DFT results

monoclinic Bi2O3(010) contacted by orthorhombic Y3Ge5(010)
functional: r²SCAN+rVV10 with HSE06 band edges
remark: this method failed a lab check: a barrier's change between two metals on one substrate
electron Schottky barrier: 0.821 eV
hole Schottky barrier: 2.24 eV

Ru2Si on CdS(10-10)
functional: r²SCAN with HSE06 band edges
remark: this method failed a lab check: a barrier's change between two contacts on one III–V crystal; this method failed a lab check: a barrier's change between two nitrides or other such compounds on Si or Ge
electron Schottky barrier: 0.103 eV
hole Schottky barrier: 2.06 eV

tetragonal SeO2(100) contacted by orthorhombic Ti6Ge5(010)
functional: r²SCAN+rVV10 with HSE06 band edges
remark: this method failed a lab check: a barrier's change between two metals on one substrate
electron Schottky barrier: 2.55 eV
hole Schottky barrier: 2.47 eV

I4/mmm TiAl3(001) on I-42d AgInTe2(110)
functional: r²SCAN+rVV10 with HSE06 band edges
remark: this method failed a lab check: a barrier's change between two metals on one substrate
electron Schottky barrier: 0.0451 eV
hole Schottky barrier: 0.752 eV